Computed values

trigonal MnYCsBr6 (11-20) (P312) (14.0 Å thick film) was studied in r2SCAN+rVV10, where its EA equals 3.28 eV.